Computed values

According to PBE0-D3(BJ)//ωB97X-D3(BJ), the gas-phase dissociative electron attachment e⁻ + Ir(O2CH)3 → Ir(O2CH)2⁻ + O2CH (remark: not checked against measurements; a ground state's spin is unsure) has a thermodynamic energy threshold E_thr at 0 K of 1.84 eV.

At the B2GP-PLYP-D3(BJ)//ωB97X-D3(BJ) level, the gas-phase ion-pair formation e⁻ + AlMe(AsH3) → Al(AsH3)⁺ + CH3⁻ + e⁻ (remark: not checked against measurements) shows a thermodynamic energy threshold E_thr at 0 K of 8.22 eV.

According to PBE0-D3(BJ)//ωB97X-D3(BJ), the gas-phase dissociative ionization e⁻ + CdMe → Cd⁺ + CH3 + 2 e⁻ (remark: not checked against measurements) has a thermodynamic energy threshold E_thr at 0 K of 9.23 eV.

According to r²SCAN-D4//ωB97X-D3(BJ), e + Ga(NH2) → Ga+ + NH2- + e (ion-pair production, gas phase) (remark: not checked against measurements) has a thermodynamic energy threshold E_thr at 0 K of 9.20 eV.